First-principles data

1. Cu₂MgSeSnTe₃ (Cm): PET-MAD-S 1.6+D3(BJ) (machine-learned potential) arithmetic mean of the Voigt and Reuss shear moduli 18.29 GPa, Young's modulus (Voigt–Reuss–Hill average) 48.97 GPa, Poisson's ratio (Voigt–Reuss–Hill average) 0.339, polycrystalline longitudinal sound velocity 3.711 km/s, aggregate shear-wave velocity V_S 1.832 km/s, Debye temperature from elastic constants 201.9 K
2. NOP (Cc): DFT-PBEsol volume 12.7 Å³ per atom